At the r2SCAN ΔSCF on r2SCAN+rVV10 geometries level, a Ru atom (bonded to 10 C, and to Si of the surface) of intact adsorbed RuCp2 on pristine β-Si3N4(10-10) (surface coverage 0.76 nm⁻²) (remark: not checked against measurements; less sure, as electrons probably drifted into a level that the hole pulls down; less sure for a transition metal in a compound) shows a core-level Ru 3d5/2 binding-energy shift (relative to Ru bonded to 10 C in gaseous RuCp2) of 2.16 eV and a final-state (screening) part of the Ru 3d5/2 shift (relative to Ru bonded to 10 C in gaseous RuCp2) of -1.40 eV. According to r2SCAN ΔSCF on r2SCAN+rVV10 geometries, a Ru atom (bonded to 10 C) of intact adsorbed RuCp2 on pristine monoclinic HfO2(001) (surface coverage 0.95 nm⁻²) (remark: not checked against measurements; the surface is metastable, as it has a lower form; a bond of the surface opens; less sure for a transition metal in a compound) has a core-level Ru 3d5/2 binding-energy shift (relative to Ru bonded to 10 C in gaseous RuCp2) of 0.58 eV, an initial-state part of the Ru 3d5/2 shift (relative to Ru bonded to 10 C in gaseous RuCp2) of 1.64 eV and a final-state (screening) part of the Ru 3d5/2 shift (relative to Ru bonded to 10 C in gaseous RuCp2) of -1.06 eV.